Na2Au intermetallic (space group I4/mcm, tetragonal), r2SCAN structure by LAK -> mean Fermi velocity 11.3 ×10⁵ m/s
a-InGaZnO (In:Ga:Zn = 5:1:6), O atom (bonded to 1 In and 3 Zn at 1.93 to 2.24 Å), defect-free, quenched sample 3 by DFT-r2SCAN (remark: such values missed their lab check; a learned potential made the glass) -> quadrupole coupling C_Q of ¹⁷O -2.03 MHz, field-gradient asymmetry η 0.85
clean ruthenium (0001) surface, tetrakis(dimethylamido)hafnium adsorbed on a full inhibitor layer of methoxytrimethylsilane (bound by SiMe3(OMe) → SiC4H11O* + ½ H2; 2.5 per nm²), 1.57 nm² cell by transition-state theory on r²SCAN+rVV10 (remark: not checked against measurements; with estimated vibrations) -> log10 of the rate constant of molecular desorption in s⁻¹ (150 °C) 11.6
hydroxylated monoclinic ZrO2(-111) with 4.5 bridging OH nm⁻², (dimethylamino)trimethylsilane adsorbed, 1.33 nm² cell by ωB97M-V//r²SCAN+rVV10 (remark: not checked against measurements; includes a rearrangement of the surface) -> molecular adsorption energy (negative if bound) -1.22 eV
gaseous TiF4(PH3), name: tetrafluoro(phosphine)titanium by ωB97M-V//ωB97X-D3(BJ) -> Ti 3d share of the extra electron's orbital in the fragmented anion 73 %, F 2p share of the extra electron's orbital in the fragmented anion 14 %, share of the extra electron's orbital in the fragmented anion that lies outside the free atoms' occupied shells 10 %, root-mean-square radius of the extra electron's orbital in the fragmented anion 1.1 Å
aqueous [BiCl3(H2O)3], octahedral, singlet by B3LYP-D4/C-PCM with no outer waters -> O-H bond length of the most positive H 0.972 Å, zero-point energy 191.5 kJ/mol, coordination number of Bi 6
fcc Ir(111) / 7 atomic planes of N-terminated WC-type TaN(0001) / fcc Ir(111) junction, listed from the bottom up, matched at 16:13:16 surface cells, strained by up to 1.8%, each crystal's close-packed rows turned from the last one's by 14° then 14°, the two leads twinned by DFT-PBEsol (remark: the same calculation in r2SCAN missed its lab check; an idealized interface) -> work of adhesion (between the TaN and the upper Ir) 2.42 J/m²
fluorinated silicate glass (SiOF) containing 7 at.% F (Si36F8O68 cell), one HCl molecule, at one cell's bottleneck, in a ring of 11 Si and 11 O atoms, centred 1.74 Å from the nearest atom of the undisturbed glass, closest contact H to O 1.82 Å by rev-vdW-DF2 on r²SCAN+rVV10 geometries (remark: not checked against measurements; the glass is a bond-switching model) -> barrier to permeation (highest point of the easiest path through the glass, relative to the free gas) 1.11 eV, barrier to diffusion (highest point of the easiest path through the glass, relative to the lowest site) 1.47 eV
amorphous InZnO_x (In/Zn = 1/5), O atom (neighbours Zn at 1.92 Å (which has 4 O), Zn at 1.99 Å (4 O), Zn at 2.01 Å (4 O), In at 2.21 Å (5 O); 2.47 Å from the defect) at interstitial H (charge 0; as H on metal; nearest metals Zn at 1.7 Å, Zn at 1.8 Å, Zn at 2.9 Å, Zn at 3.2 Å and Zn at 3.2 Å) by HSE06 on r²SCAN geometries (remark: a learned potential made the glass; this form is never the stable one in HSE06) -> isotropic ¹⁷O hyperfine coupling -30.0 MHz, principal ¹⁷O hyperfine value (smallest in size) -13.3 MHz, principal ¹⁷O hyperfine value (middle in size) -13.5 MHz, principal ¹⁷O hyperfine value (largest in size) -63.3 MHz
dissociative electron attachment to gas-phase Cu(NH3) giving Cu⁻ + NH3 by CCSD(T)//ωB97X-D3(BJ) (remark: not checked against measurements) -> thermochemical threshold energy at 0 K -0.66 eV
a single Cu adatom on Ta(110) with Ga in a quarter of its top layer by transition-state theory on RPBE with r²SCAN+rVV10's prefactor (remark: not checked against measurements; the added element's arrangement is assumed; the prefactor is assumed, and may be tenfold off) -> rate per path of exchange with a surface atom (25 °C) 1.2 s⁻¹, rate per path of exchange with a surface atom (100 °C) 390 s⁻¹, rate per path of exchange with a surface atom (250 °C) 280000 s⁻¹, rate per path of exchange with a surface atom (400 °C) 1.1e+07 s⁻¹
polar orthorhombic (Pca21) ZrO2 with Te on 12.5% of the cation sites, stress-free, one quasi-random Zr28Te4O64 cell, lowest unconstrained path found for polarization reversal in 32 formula units by HSE06 on r²SCAN+rVV10 geometries (remark: not checked against measurements) -> switching barrier 54.7 meV per formula unit
an N vacancy in a stack of amorphous Al2O3 between TaN(001) electrodes, 4.4 Å inside the electrode from interface 1, at a site bonded to 6 Ta, 8.0×10¹³ per cm² by DFT-r2SCAN (remark: one site in one model) -> shortest distance across the vacancy, Ta-Ta 2.84 Å
bare beta-Ga2O3(010), reaction Ga(hfac)2* + Hhfac(g) → Ga(hfac)3* + H* (on O) at a top Ga atom (originally bonded to 3 O), 1.37 nm² cell by r²SCAN+rVV10 (remark: not checked against measurements; a state may be metastable; crowded by its periodic images; the surface is metastable, as it has a lower form) -> reaction energy of the ligand's uptake -2.40 eV
gaseous CoF(NH2), name: amidofluorocobalt by r²SCAN-D4//ωB97X-D3(BJ) (remark: not checked against measurements) -> anion vertical detachment energy 1.72 eV
reaction cyclo[C(CH2CH3)CH2CH2CHCH]* → EtCpH* + H* on Co(0001), EtCpH: 1-ethylcyclopentadiene by rev-vdW-DF2 (remark: not checked against measurements) -> reaction energy (each species adsorbed separately) -0.36 eV
single Mo atom on free-standing ML 1T-TiS2 with a top-bottom S vacancy pair at the shortest possible separation by RPBE on r²SCAN+rVV10 geometries (remark: the same calculation in r2SCAN+rVV10 missed its lab check; the empty opening is metastable; a lower state that displaces an atom of the sheet isn't counted) -> binding energy (at its deepest site, against the free atom, positive if bound) 4.02 eV, energy relative to an adatom on the pristine sheet (at its deepest site) -0.04 eV
amorphous GaZnO_x (Ga/Zn = 2/1), Ga atom (neighbours O at 1.83, 1.88, 2.03 and 2.03 Å; H at 1.72 Å; nearest metal Ga at 2.84 Å; 1.72 Å from the defect) at an O vacancy holding one H (charge 0; as H on metal; the missing O was bonded to 3 Ga; nearest metals Ga at 1.7 Å, Ga at 1.9 Å, Ga at 2.2 Å, Zn at 3.1 Å and Ga at 3.1 Å) by HSE06 on r²SCAN geometries (remark: a learned potential made the glass; this form is never the stable one in HSE06) -> net s spin on the atom (in its PAW sphere) 0.023 electrons, net p spin on the atom (in its PAW sphere) 0.037 electrons, net d spin on the atom (in its PAW sphere) 0.009 electrons
gaseous CH2CHO, name: vinoxy radical by binary-encounter-Bethe (BEB) theory on Hartree-Fock orbitals with an ωB97M-V threshold (remark: not checked against measurements) -> total electron-impact ionization cross section at 12 eV 0.114 Å², total electron-impact ionization cross section at 15 eV 0.502 Å², total electron-impact ionization cross section at 20 eV 1.45 Å², total electron-impact ionization cross section at 30 eV 3.28 Å², total electron-impact ionization cross section at 50 eV 5.04 Å², total electron-impact ionization cross section at 70 eV 5.58 Å²
Ti-substituted Pbca Hf0.5Zr0.5O2 (antipolar orthorhombic), Ti/(all cations) = 6.25%, clamped to the polar phase's (001) plane at +2% biaxial strain, in its own lowest orientation, one quasi-random Hf15Zr15Ti2O64 cell by r²SCAN+rVV10 -> effective coordination number of Ti 6.1, mean bond length of Ti 2.048 Å, effective coordination number of Hf 6.8, mean bond length of Hf 2.147 Å, effective coordination number of Zr 6.8, mean bond length of Zr 2.159 Å
nickel monoaluminide (space group Pm-3m, cubic), ledge along [011] on the (100) surface terminated by the Al layer, unreconstructed, one layer high, from the vicinal (3 -1 1) surface with terraces 6.1 Å wide, second lowest-energy edge termination in PBEsol at midway chemical potentials, whose least coordinated atom is Al with 6 neighbours, stoichiometric, for the Al atom with 6 neighbours within 2.98 Å by DFT-PBEsol -> outward displacement from the bulk site (normal to the vicinal surface) -0.15 Å, mean change in its bond lengths from the bulk -1.5 %
thermal ALD of RhSi on Si-terminated MnP-type RhSi(011) (axes b < a < c) from Rh(CH2CHCH2)(CO)2, then Si3H8, doses: 10 Pa for 2 s then 100 Pa for 10 s, with 5 s purges by a mean-field microkinetic model on rev-vdW-DF2 (worse than guessing on published processes) (remark: this model missed its lab check; growth from the precursor alone may be false; the model has no sink for the precursor's carbon, so any that stays limits growth; the precursor may go on decomposing, so the real window may end far lower; the film may be impure; a dose's limit may be the assumed depth at some temperatures) -> lowest temperature of the ALD window (scanned from 50 to 400 °C) 225 °C
Rh(C2H4)(CO)2 adsorbate on Rh(111) by RPBE//rev-vdW-DF2 (remark: the same calculation in rev-vdW-DF2 missed its lab check) -> formation energy (against Rh(s), CH4(g), H2O(g) and H2(g)) 4.93 eV
SiH2(NHtBu)2 adsorbed on Ge(100)-(2×1), with one H on each dimer atom, coverage 0.39 per nm², intact by r²SCAN+rVV10 -> net Bader charge on the adsorbate 0.00 e, vacuum level shift on adsorption -0.18 eV
gaseous AsH(CF3)⁻, singlet, anion of: hydrido(trifluoromethyl)arsenic by ωB97X-D3(BJ) -> zero-point energy 0.550 eV, lowest harmonic wavenumber 186 cm-1, highest harmonic wavenumber 2168 cm-1
hexagonal dipalladium silicide by DFT-HSE06 (remark: not checked against measurements) -> ballistic conductance per area (across the (0001) plane) 0.481 ×10¹⁵ S/m², ballistic conductance per area (across the (10-10) plane) 0.347 ×10¹⁵ S/m², ballistic conductance per area (across the (11-20) plane) 0.355 ×10¹⁵ S/m², ballistic conductance per area (across the (10-11) plane) 0.442 ×10¹⁵ S/m², ballistic conductance per area (mean over all planes) 0.395 ×10¹⁵ S/m²
V_O with 2 added H near the a-HfO2/a-InGaZn4O7 interface, 1.8 Å into the amorphous InGaZn4O7 from interface 1 by DFT-HSE06 (remark: one site in one model; one charge is only metastable; the glass itself may hold the carrier; the passivant doesn't stay bonded at the defect; its depth differs with its charge; this method missed its lab check) -> transition level above valence band of amorphous InGaZn4O7 (+4/+2) 2.88 eV
Lu5Au2Te2 (lutetium gold telluride) (space group Cmce, orthorhombic), r2SCAN structure, axes b < c < a by DFT-HSE06 (remark: without dispersion, so weakly bound layers or chains may lie too far apart) -> product ρλ of resistivity and mean free path (constant mean free path, along a) 105 ×10⁻¹⁶ Ω m², product ρλ of resistivity and mean free path (constant mean free path, along b) 32.6 ×10⁻¹⁶ Ω m², product ρλ of resistivity and mean free path (constant mean free path, along c) 27.1 ×10⁻¹⁶ Ω m², product ρλ of resistivity and mean free path (constant mean free path, from the conductivity's mean over directions) 38.9 ×10⁻¹⁶ Ω m²
wz-AlN with a cation-site Y concentration of 33.3%, stress-free, one quasi-random Al32Y16N48 cell, single domain by r²SCAN+rVV10 (remark: not checked against measurements) -> elastic constant C11 256 GPa, elastic constant C12 134 GPa, elastic constant C13 122 GPa, elastic constant C33 227 GPa, elastic constant C44 76 GPa
the gas-phase dissociative ionization e⁻ + LaCl3(NHMe2) → LaCl2(NHMe2)⁺ + Cl + 2 e⁻ by r²SCAN-D4//ωB97X-D3(BJ) (remark: not checked against measurements) -> thermochemical threshold energy at 0 K 10.60 eV
C-substituted Pbca Hf0.5Zr0.5O2 (antipolar orthorhombic), C/(all cations) = 3.12%, stress-free, one quasi-random Zr16Hf15CO64 cell by DFT (LDA) (remark: not checked against measurements) -> energy relative to the polar Pca21 phase -12.4 meV per formula unit
amorphous In-Ga oxide (In:Ga = 1:2), O atom (bonded to 2 In and 1 Ga at 1.81 to 2.10 Å), defect-free, quenched sample 1 by LAK on r²SCAN geometries (remark: such values missed their lab check; a learned potential made the glass) -> quadrupole coupling C_Q of ¹⁷O 4.57 MHz